compound; space group; theory; shear modulus G [GPa]; Young's modulus (Y) [GPa]
cubic intermetallic TiMo₇; Im-3m; r²SCAN; 110; 289